The reaction C10H23OSi* + H* → C10H24OSi at a full inhibitor layer of (dimethylamino)dimethyl(octyl)silane (bound by SiMe2(nOct)(NMe2) + H* → SiC10H23* + C2H7N; 2.8 per nm²) on amorphous SiO2 with 4.1 OH per nm² (1.45 nm² cell) was studied in transition-state theory on HSE06-D3(BJ)//r²SCAN+rVV10 (remark: r2SCAN+rVV10 missed its lab check on layers' densities and losses; a higher saddle may lie on the way; an unconfirmed saddle; one patch of a glass that a learned potential made; the slab has a lower form; with estimated vibrations), where its Arrhenius activation energy of the forward reaction at 250 °C equals 1.85 eV, its decadic logarithm of the rate constant for the forward step in s⁻¹ at 250 °C equals -4.3 and its log10 kr (reverse reaction, kr in s⁻¹) at 250 °C equals 12.6.

Within transition-state theory on rev-vdW-DF2//r²SCAN+rVV10, the reaction SiC4H11* → C4H9* + SiH* + H* at a full inhibitor layer of butylsilane (bound by SiH3(nBu) → SiC4H11* + ½ H2; 6.1 per nm²) on clean Cu(111) surface (1.48 nm² cell) (remark: r2SCAN+rVV10 missed its lab check on layers' densities and losses; a higher saddle may lie on the way; a surface atom is also pulled from its site; with estimated vibrations) is found to have an Arrhenius activation energy of the forward reaction at 250 °C of 2.02 eV, a decadic logarithm of the rate constant for the forward step in s⁻¹ at 250 °C of -6.6 and a log₁₀ of the forward reaction rate per surface site (s⁻¹) at 250 °C, back reaction ignored of -6.6.

The reaction C5H14NSi* → CH2* + C4H12NSi* at a full inhibitor layer of (dimethylamino)trimethylsilane (bound by SiMe3(NMe2) → SiC5H14N* + ½ H2; 1.8 per nm²) on clean Pt(111) surface (1.67 nm² cell) was studied in transition-state theory on rev-vdW-DF2//r²SCAN+rVV10 (remark: r2SCAN+rVV10 missed its lab check on layers' densities and losses; with estimated vibrations), where its Arrhenius activation energy of the forward reaction at 250 °C equals 0.68 eV, its decadic logarithm of the rate constant for the forward step in s⁻¹ at 250 °C equals 6.4 and its log₁₀ of the forward reaction rate per surface site (s⁻¹) at 250 °C, back reaction ignored equals 6.4.

The reaction CH3O3S* → CH3O2S* + O* at a full inhibitor layer of methanesulfonic acid (bound by MeSO3H → CH3SO3* + ½ H2; 5.9 per nm²) on bare Mo(110) (1.54 nm² cell) was studied in transition-state theory on r²SCAN+rVV10 (remark: this method missed its lab check on layers' densities and losses; with estimated vibrations), where its Arrhenius activation energy of the forward reaction at 250 °C equals 1.41 eV, its log10 of the forward pre-exponential factor (in s⁻¹) at 250 °C equals 13.5, its decadic logarithm of the rate constant for the forward step in s⁻¹ at 250 °C equals 0.0 and its log₁₀ of the forward reaction rate per surface site (s⁻¹) at 250 °C, back reaction ignored equals 0.0.